Simulation summary

At the LAK on r²SCAN geometries level, an In atom (with a share of the trapped electrons; neighbours O at 2.12, 2.14, 2.17, 2.23 and 2.24 Å; nearest metal In at 2.95 Å; 2.17 Å from the defect) at an O vacancy with one H 2.6 Å away (charge -1; as H on metal; the missing O was bonded to 3 In; the metals nearest to the vacant site are In at 1.6 Å, In at 2.2 Å, In at 2.5 Å, In at 2.8 Å and Ga at 3.0 Å) in amorphous indium gallium oxide with an atomic In:Ga ratio of 3:1 (remark: such values missed their lab check, which had only other elements; a learned potential made the glass; it may ionize in a larger cell; metals trap two of the electrons, and in HSE06 such forms are almost never as stable as charge +1) shows an indium-115 quadrupolar coupling C_Q of -77 MHz and an EFG asymmetry parameter η of 0.65.

At the HSE06 on r²SCAN geometries level, an In atom (with a share of the trapped electrons; neighbours O at 2.24, 2.29 and 2.39 Å; nearest metal Zn at 3.03 Å; 4.14 Å from the defect) at interstitial H (charge -1; as a hydroxyl; nearest metals Ga at 2.4 Å, Ga at 2.4 Å, Zn at 2.6 Å, Ga at 3.2 Å and Ga at 3.3 Å) in a-InGaZnO4 obtained at a quenching rate of 3 K ps⁻¹ (remark: such values missed their lab check, which had only other elements; a learned potential made the glass; it may ionize in a larger cell; metals trap two of the electrons, and in HSE06 such forms are almost never as stable as charge +1) shows an indium-115 quadrupolar coupling C_Q of 395 MHz and an EFG asymmetry parameter η of 0.40.

At the LAK on r²SCAN geometries level, an In atom (bonded to 6 O; 3.78 Å from the defect) at two interstitial H from a split H2 (charge 0; as one H on metal and a hydroxyl; the metals nearest to either H are Zn at 1.6 Å, Zn at 1.9 Å, Ga at 2.3 Å, Zn at 2.5 Å and In at 2.7 Å) in amorphous multicomponent oxide with In, Ga and Zn cations in a mole ratio of 3:1:2 (remark: such values missed their lab check, which had only other elements; a learned potential made the glass; includes a lasting rearrangement of the glass) shows an indium-115 quadrupolar coupling C_Q of -123 MHz.

At the LAK on r²SCAN geometries level, an In atom (bonded to 6 O at 2.04 to 2.47 Å) in amorphous In-Zn oxide (In:Zn = 5:1) (defect-free, quenched sample 6) (remark: such values missed their lab check, which had only other elements; a learned potential made the glass) shows an indium-115 quadrupolar coupling C_Q of -222 MHz.

At the r²SCAN with semicore states level, an In atom (bonded to 6 O at 2.08 to 2.40 Å) in amorphous multicomponent oxide with In, Ga and Zn cations in a mole ratio of 3:2:1 (pristine structure from quench run 7) (remark: such values missed their lab check, which had only other elements; a learned potential made the glass) shows an indium-115 quadrupolar coupling C_Q of -250 MHz.

At the r²SCAN with semicore states level, an In atom (bonded to 6 O at 2.10 to 2.39 Å) in amorphous indium gallium oxide with an atomic In:Ga ratio of 1:2 (pristine structure from quench run 7) (remark: such values missed their lab check, which had only other elements; a learned potential made the glass) shows an indium-115 quadrupolar coupling C_Q of 161 MHz.

According to HSE06 on r²SCAN geometries, an In atom (bonded to 6 O; 3.19 Å from the defect) at an O vacancy holding two H (charge +2; as one H on metal and a hydroxyl; the missing O was bonded to 1 In and 2 Ga; nearest metals Ga at 2.0 Å, Ga at 2.1 Å, In at 2.4 Å, In at 3.0 Å and Ga at 3.7 Å) in amorphous indium gallium oxide with an atomic In:Ga ratio of 2:1 (remark: such values missed their lab check, which had only other elements; a learned potential made the glass; the sign means little, as η is near 1) has an indium-115 quadrupolar coupling C_Q of 279 MHz.

At the r²SCAN with semicore states level, an In atom (bonded to 4 O at 2.05 to 2.13 Å) in amorphous In-Ga oxide (In:Ga = 1:1) (defect-free, quenched sample 5) (remark: such values missed their lab check, which had only other elements; a learned potential made the glass) shows an indium-115 quadrupolar coupling C_Q of 255 MHz.

According to HSE06 on r²SCAN geometries, an In atom (bonded to 6 O; 3.97 Å from the defect) at an O vacancy holding one H (charge +1; as H on metal; the missing O was bonded to 2 In and 2 Zn; nearest metals In at 1.8 Å, In at 2.1 Å, Zn at 2.4 Å, Zn at 2.7 Å and Zn at 2.9 Å) in amorphous In-Ga-Zn oxide (In:Ga:Zn = 5:1:6) (remark: such values missed their lab check, which had only other elements; a learned potential made the glass; includes a lasting rearrangement of the glass) has an indium-115 quadrupolar coupling C_Q of -79 MHz.

At the r2SCAN meta-GGA level, an In atom (bonded to 6 O; 2.98 Å from the defect) at interstitial H (charge -1; as a hydroxyl; nearest metals Zn at 2.3 Å, Zn at 2.4 Å, Ga at 2.6 Å, In at 2.6 Å and In at 3.0 Å) in amorphous In-Ga-Zn oxide (In:Ga:Zn = 1:3:2) (remark: such values missed their lab check, which had only other elements; a learned potential made the glass; metals trap two of the electrons, and in HSE06 such forms are almost never as stable as charge +1) shows an indium-115 quadrupolar coupling C_Q of -113 MHz and an EFG asymmetry parameter η of 0.44.

At the r2SCAN meta-GGA level, an In atom (bonded to 6 O; 3.64 Å from the defect) at an O vacancy holding one H (charge -1; as H on metal; the missing O was bonded to 4 Zn; nearest metals Zn at 1.9 Å, Zn at 1.9 Å, Zn at 2.0 Å, Zn at 2.5 Å and In at 3.0 Å) in amorphous indium zinc oxide with an atomic In:Zn ratio of 1:5 (remark: such values missed their lab check, which had only other elements; a learned potential made the glass; it may ionize in a larger cell; metals trap two of the electrons, and in HSE06 such forms are almost never as stable as charge +1; the sign means little, as η is near 1) shows an indium-115 quadrupolar coupling C_Q of -187 MHz and an EFG asymmetry parameter η of 1.

According to HSE06 on r²SCAN geometries, an In atom (with a share of the trapped electrons; neighbours O at 2.10, 2.12, 2.17 and 2.63 Å; nearest metal In at 2.95 Å; 3.96 Å from the defect) at interstitial H (charge -1; as a hydroxyl; nearest metals In at 2.5 Å, In at 2.7 Å, In at 2.8 Å, In at 3.2 Å and In at 3.3 Å) in amorphous multicomponent oxide with In, Ga and Zn cations in a mole ratio of 4:1:1 (remark: such values missed their lab check, which had only other elements; a learned potential made the glass; metals trap two of the electrons, and in HSE06 such forms are almost never as stable as charge +1; includes a lasting rearrangement of the glass) has an indium-115 quadrupolar coupling C_Q of 192 MHz and an EFG asymmetry parameter η of 0.26.

According to r2SCAN meta-GGA, an In atom (bonded to 5 O; 2.92 Å from the defect) at interstitial H (charge -1; as a hydroxyl; nearest metals Zn at 2.4 Å, Zn at 2.5 Å, In at 2.7 Å, In at 2.9 Å and In at 3.0 Å) in amorphous In-Ga-Zn oxide (In:Ga:Zn = 2:1:2) (remark: such values missed their lab check, which had only other elements; a learned potential made the glass; it may ionize in a larger cell; metals trap two of the electrons, and in HSE06 such forms are almost never as stable as charge +1; includes a lasting rearrangement of the glass) has an indium-115 quadrupolar coupling C_Q of 283 MHz and an EFG asymmetry parameter η of 0.72.

At the r2SCAN meta-GGA level, an In atom (bonded to 6 O; 3.64 Å from the defect) at an O vacancy holding one H (charge +1; as H on metal; the missing O was bonded to 3 In; nearest metals In at 2.1 Å, In at 2.2 Å, In at 2.3 Å, In at 3.1 Å and In at 3.2 Å) in In2O3 with an amorphous structure (remark: such values missed their lab check, which had only other elements; a learned potential made the glass; the sign means little, as η is near 1) shows an indium-115 quadrupolar coupling C_Q of -281 MHz and an EFG asymmetry parameter η of 0.97.

According to r2SCAN meta-GGA, an In atom (bonded to 6 O; 3.71 Å from the defect) at interstitial H (charge -1; as H on metal; nearest metals In at 1.8 Å, Ga at 2.3 Å, In at 2.9 Å, In at 2.9 Å and In at 3.7 Å) in amorphous multicomponent oxide with In, Ga and Zn cations in a mole ratio of 10:1:1 (remark: such values missed their lab check, which had only other elements; a learned potential made the glass; usually not the lowest form at this charge) has an indium-115 quadrupolar coupling C_Q of 387 MHz and an EFG asymmetry parameter η of 0.21.

At the LAK on r²SCAN geometries level, an In atom (bonded to 6 O at 2.11 to 2.48 Å) in amorphous In-Ga-Zn oxide (In:Ga:Zn = 1:4:1) (defect-free, quenched sample 7) (remark: such values missed their lab check, which had only other elements; a learned potential made the glass) shows an indium-115 quadrupolar coupling C_Q of 202 MHz.